Simulation summary

| compound | symmetry | method | relative total energy (Cm phase taken as zero) [meV atom⁻¹] |
|---|---|---|---|
| zinc-blende Si0.5Ge0.5 | F-43m, No. 216 | AM05 | 5.99 |